Calculated properties

| crystal | system | functional | remark | result |
|---|---|---|---|---|
| diffusion of tantalum along the Σ5 (310)[001] symmetrical tilt grain boundary in body-centered cubic molybdenum | - | GGA-PBEsol | the same calculation in r2SCAN missed its lab check | Arrhenius activation energy for diffusion along [1-30], including any point-defect formation term 3.54 eV |
| grain boundary diffusion of Ga along the Σ5 (310)[001] symmetric tilt grain boundary in fcc Rh | - | GGA-PBEsol | the same calculation in r2SCAN missed its lab check | Arrhenius activation energy for diffusion along [1-30], including any point-defect formation term 1.65 eV |
| Ti diffusion in bulk Cu | - | r²SCAN | this method missed its lab check | activation enthalpy of diffusion, including any defect formation enthalpy 1.87 eV |
| interfacial diffusion of Au at the Rh(111)/α-Al2O3(0001) coincidence interface with Al termination | matched at 3:1 surface cells, rotated by 30°, Al2O3 strained by -2.2% and -2.2% | r²SCAN | this method missed its lab check; an idealized interface; the cell's two interfaces act on each other across the thin layer | Arrhenius activation energy for diffusion along [-101], including any point-defect formation term 2.53 eV; Arrhenius activation energy for diffusion along [1-21], including any point-defect formation term 2.53 eV; activation energy difference relative to bulk diffusion, along the easiest direction -0.91 eV; activation enthalpy of s·δ·D_gb relative to volume diffusion, lowest-energy direction -1.16 eV |
| grain boundary diffusion of C along the Σ5 (210)[001] symmetric tilt grain boundary in fcc Au | - | RPBE | the same calculation in r2SCAN missed its lab check | Arrhenius activation energy for diffusion along [001], including any point-defect formation term 0.39 eV; Arrhenius activation energy for diffusion along [1-20], including any point-defect formation term 0.46 eV; activation energy difference relative to bulk diffusion, along the easiest direction -0.11 eV; activation enthalpy of s·δ·D_gb relative to volume diffusion, lowest-energy direction -0.70 eV |
| O diffusion along the coincidence interface of Cu(111) with O-terminated α-quartz SiO2(0001) | matched at 4:1 surface cells, rotated by 0°, SiO2 strained by 2.8% and 2.8% | r²SCAN | this method missed its lab check; an idealized interface; may depend on the cell's width | Arrhenius activation energy for diffusion along [1-21], including any point-defect formation term 1.09 eV; activation energy difference relative to bulk diffusion, along the easiest direction 0.44 eV; activation enthalpy of s·δ·D_gb relative to volume diffusion, lowest-energy direction -0.75 eV |
| N grain-boundary diffusion in bcc Ta, Σ9 (114)/[1-10] symmetric tilt boundary | - | r²SCAN | this method missed its lab check | Arrhenius activation energy for diffusion along [1-10], including any point-defect formation term 2.01 eV; Arrhenius activation energy for diffusion along [22-1], including any point-defect formation term 2.01 eV; activation energy difference relative to bulk diffusion, along the easiest direction 0.46 eV; activation enthalpy of s·δ·D_gb relative to volume diffusion, lowest-energy direction -0.03 eV |
| zinc diffusing through bulk iridium | - | RPBE | the same calculation in r2SCAN missed its lab check | activation enthalpy of diffusion, including any defect formation enthalpy 3.88 eV |
| Si diffusion along the coincidence interface of Rh(111) with bcc Ta(110) | matched at 6:5 surface cells, rotated by 19.5°, Ta strained by -0.4% and -2.4% | r²SCAN | this method missed its lab check; an idealized interface; metastable, as the host can rebuild around the defect; may depend on the cell's width | Arrhenius activation energy for diffusion along [-101], including any point-defect formation term 2.08 eV; Arrhenius activation energy for diffusion along [1-21], including any point-defect formation term 2.08 eV; activation energy difference relative to bulk diffusion, along the easiest direction -0.77 eV; activation enthalpy of s·δ·D_gb relative to volume diffusion, lowest-energy direction -0.84 eV |
| H interface diffusion at the Rh(111) ∥ TaN(0001) CSL interface (WC-type TaN, Ta termination) | matched at 16:13 surface cells, rotated by 13.9°, TaN strained by 1.5% and 1.5% | RPBE | the same calculation in r2SCAN missed its lab check; an idealized interface | Arrhenius activation energy for diffusion along [-101], including any point-defect formation term 0.58 eV; Arrhenius activation energy for diffusion along [1-21], including any point-defect formation term 0.58 eV; activation energy difference relative to bulk diffusion, along the easiest direction 0.21 eV; activation enthalpy of s·δ·D_gb relative to volume diffusion, lowest-energy direction -0.20 eV |
| Ge transport along the (10-11)/[1-210] symmetric tilt grain boundary in hexagonal close-packed Ru | - | RPBE | the same calculation in r2SCAN missed its lab check | Arrhenius activation energy for diffusion along [1-210], including any point-defect formation term 3.51 eV; Arrhenius activation energy for diffusion along [10-1-2], including any point-defect formation term 4.13 eV; activation energy difference relative to bulk diffusion, along the easiest direction -0.65 eV; activation enthalpy of s·δ·D_gb relative to volume diffusion, lowest-energy direction -1.29 eV |
| N diffusion along the coincidence interface of Ir(111) with N-terminated wurtzite AlN(000-1) | matched at 4:3 surface cells, rotated by 30°, AlN strained by 1% and 1% | RPBE | the same calculation in r2SCAN missed its lab check; an idealized interface | Arrhenius activation energy for diffusion along [-101], including any point-defect formation term 0.84 eV; Arrhenius activation energy for diffusion along [1-21], including any point-defect formation term 0.84 eV; activation energy difference relative to bulk diffusion, along the easiest direction -1.17 eV; activation enthalpy of s·δ·D_gb relative to volume diffusion, lowest-energy direction -2.79 eV |